compound  symmetry  case  experiment  method  result
Fe2 Nb1 Ti3  P4/mmm  -  -  SevenNet-0 (machine-learned potential)  elastic stiffness c44 27.00 GPa; Poisson's ratio (Voigt–Reuss–Hill average) 0.418; longitudinal wave velocity of the polycrystalline aggregate 5.555 km s⁻¹; polycrystalline shear wave velocity 2.081 km s⁻¹; θD^el 287.6 K
HgTe  P3221  -3.6% uniaxial strain along [0001]  unstrained HgTe (F-43m): refractive index 3.7  HSE06  strong-absorption onset (α = 10 μm⁻¹) 2.346 eV; R at 589 nm 36.06 %; refractive index at 589 nm 3.998; extinction coefficient k at 589 nm 0.180; refractive index at 193 nm 1.078; extinction coefficient k at 193 nm 1.706